DFT-PBEsol predicts that La₂Y₂O₄TeSe (Amm2, No. 38) ((001) biaxial strain, ε = +1%) has a static permittivity of 30.
DFT-PBEsol gives CdBe₄S₄Se (I4̄m2, No. 119) a static permittivity of 8.
DFT-PBEsol predicts that K₂ThSnSe₄ (P2/m, No. 10) has a static permittivity of 19.
DFT-PBEsol predicts that BeMg₄Se₅ (I4̄, No. 82) has a static permittivity of 8.
r2SCAN+D3(BJ) predicts that Zn2Cd3Te5 (I-4m2) has a static permittivity of 11.
DFT-r2SCAN gives ordered Sr₀.₈Ba₀.₂S (I4/mmm, No. 139) a static permittivity of 11.
DFT-r2SCAN gives MgGeP₂O₈ (C2/m, No. 12) (uniaxially strained by +2% along [001], zero transverse strain) a static permittivity of 9.
DFT-r2SCAN predicts that orthorhombic lanthanum scandium oxide (Pnma, No. 62) ((001) biaxial strain, ε = +1.6%) has a static permittivity of 32. In the lab, unstrained LaScO3 (Pnma) shows a static permittivity of 30 (298 K).
DFT-r2SCAN predicts that calcium metaborate (Cccm, No. 66) has a static permittivity of 8.
DFT-PBEsol gives BeHgSi₂P₄ (I4̄, No. 82) a static permittivity of 14.
r2SCAN+D3(BJ) gives BeCdSSe (Pmc21) a static permittivity of 9.
DFT-PBEsol predicts that SrMgO₂ (P3₁21, No. 152) (constrained to the BaMgO₂ lattice) has a static permittivity of 16.